## aqueous cleavage of the Si-C bond of SiF3-C≡CH (a cluster model of a low-k film, as made or after a plasma) by OH⁻, 3 extra explicit H2O, [etchant] = 1 M, associative pathway
ωB97M-V/C-PCM//B3LYP-D4 results
remark: this method missed its lab check
Gibbs energy barrier at 25 °C (largest rise from the reactants or any minimum reached first): 83.1 kJ/mol
log10 of the Eyring rate per bond in s⁻¹ (25 °C, 1 mol/L of etchant): -1.8

## aqueous cleavage of the Si-Si bond of SiH(OH)-Si on an edge of a ten-atom silicon cage capped with H, as on a (100) face (a cluster model of silicon), by HF with H₃O⁺, with 3 extra waters treated explicitly, 1 mol L⁻¹ preassembled etchant, via an associative path other than the lowest path identified
PBE0-D3(BJ)/SMD//B3LYP-D4 results
remark: this method missed its lab check
Gibbs energy barrier at 25 °C (largest rise from the reactants or any minimum reached first): 107.9 kJ/mol

## aqueous-phase Si–Br scission of SiH₃-Br by the HF₂⁻ ion, 3 extra explicit H2O, [etchant] = 1 M, associative pathway
LC-ωPBE-D3(BJ)/SMD//B3LYP-D4 results
remark: this method missed its lab check; rough, as its top isn't a saddle
Gibbs energy barrier at 25 °C (largest rise from the reactants or any minimum reached first): 26.1 kJ/mol
log10 of the Eyring rate per bond in s⁻¹ (25 °C, 1 mol/L of etchant): 8.2

## aqueous oxidation of the Si-Si bond of SiH3-SiH3 (a cluster model of silicon) by H2O2 with HCl, +3 explicit H2O, [preassociated etchant] = 1 M, stepwise oxidation
DLPNO-CCSD(T)/CBS//B3LYP-D4 plus ωB97M-V/SMD solvation results
remark: this method missed its lab check; the vibrations don't confirm a saddle
Gibbs energy barrier at 25 °C (largest rise from the reactants or any minimum reached first): 143.4 kJ/mol
log10 of the Eyring rate per bond in s⁻¹ (25 °C, 1 mol/L of preassociated etchant): -12.3

## the aqueous cleavage of the Si-O bond of Si(OH)3-OH by water (helped by H2SO4), 3 further explicit waters, etchant at 1 mol/L, its parts already together, an alternative to the lowest path found, associative path
ωB97M-V/SMD//B3LYP-D4 results
remark: this method missed its lab check
Gibbs energy barrier at 25 °C (largest rise from the reactants or any minimum reached first): 63.0 kJ/mol

## the aqueous cleavage of the Si-O bond of Si(OH)3-OSi(OH)3 (a cluster model of SiO2) by HF, 6 further explicit waters, etchant at 1 mol/L, associative path
PBE0-D3(BJ)/SMD//B3LYP-D4 results
remark: this method missed its lab check
Gibbs energy barrier at 25 °C (largest rise from the reactants or any minimum reached first): 42.7 kJ/mol
log10 of the Eyring rate per bond in s⁻¹ (25 °C, 1 mol/L of etchant): 5.3

## Ge-Ge bond-breaking step in germanium etching by aqueous F⁻ (cluster model Ge(GeH₃)(OH)₂-GeH₃), etchant at 1 mol/L, no additional explicit waters, associative path
LC-ωPBE-D3(BJ)/SMD//B3LYP-D4 results
remark: this method missed its lab check; with so few waters the barrier may be far off; ωB97M-V's barriers for Ge and SiGe are far above those from measured etch rates
Gibbs energy barrier at 25 °C (largest rise from the reactants or any minimum reached first): 79.4 kJ/mol
log10 of the Eyring rate per bond in s⁻¹ (25 °C, 1 mol/L of etchant): -1.1

## HF₂⁻/NH₄⁺ attack on the Si–N bond of Si(OSiH₃)₂(NH₂)–NHSiH₃ (SiON cluster model) in water, 1 M pre-complexed etchant, +3 explicit H2O, associative route
ωB97M-V/C-PCM//B3LYP-D4 results
remark: this method missed its lab check; probably overstates the barrier, as another protonated group would leave first; ωB97M-V's Si-N barriers are far below those from measured etch rates
Gibbs energy barrier at 25 °C (largest rise from the reactants or any minimum reached first): 48.2 kJ/mol
log10 of the Eyring rate per bond in s⁻¹ (25 °C, 1 mol/L of preassociated etchant): 4.3

## breaking of the Si-N bond of Si(OSiH₃)₂(NH₂)-NHSiH₃ by HF together with HCl in water (silicon oxynitride cluster model), 1 M pre-complexed etchant, +3 explicit H2O, associative route
ωB97M-V/C-PCM//B3LYP-D4 results
remark: this method missed its lab check; probably overstates the barrier, as another protonated group would leave first; another path, with a much lower barrier, may be taken instead; ωB97M-V's Si-N barriers are far below those from measured etch rates
Gibbs energy barrier at 25 °C (largest rise from the reactants or any minimum reached first): 29.7 kJ/mol
log10 of the Eyring rate per bond in s⁻¹ (25 °C, 1 mol/L of preassociated etchant): 7.6

## Si-H cleavage in SiH(NH₂)₂-H + HF₂⁻ (aq) (model cluster of hydrogen-rich nitride or polysilazane), 3 extra explicit H2O, [etchant] = 1 M, associative pathway
ωB97M-V/C-PCM//B3LYP-D4 results
remark: this method missed its lab check; probably overstates the barrier, as another protonated group would leave first
Gibbs energy barrier at 25 °C (largest rise from the reactants or any minimum reached first): 89.7 kJ/mol
log10 of the Eyring rate per bond in s⁻¹ (25 °C, 1 mol/L of etchant): -2.9

## OH⁻-mediated In–P bond scission in the InP model cluster In(OH)₂(H₂O)-PH₂ in water, 3 additional explicit water molecules, 1 M etchant, hydrolysis
ωB97M-V/SMD//B3LYP-D4 results
remark: this method missed its lab check; the metal has fewer neighbors than in many solids, so may react far more easily than its film; the metal may hold too few waters; ωB97M-V's barriers on metals are below measured ones
Gibbs energy barrier at 25 °C (largest rise from the reactants or any minimum reached first): 103.9 kJ/mol
log10 of the Eyring rate per bond in s⁻¹ (25 °C, 1 mol/L of etchant): -5.4

## oxidation of the Ge–Si bond in the SiGe cluster model Ge(SiH₃)(OH)F-SiH₃ by HO₂⁻ in water, stepwise oxidative pathway, 1 M etchant, 3 added explicit waters
r2SCAN-D4/SMD//B3LYP-D4 results
remark: this method missed its lab check; ωB97M-V's barriers for Ge and SiGe are far above those from measured etch rates
Gibbs energy barrier at 25 °C (largest rise from the reactants or any minimum reached first, even off the path): 19.3 kJ/mol
log10 of the Eyring rate per bond in s⁻¹ (25 °C, 1 mol/L of etchant): 9.4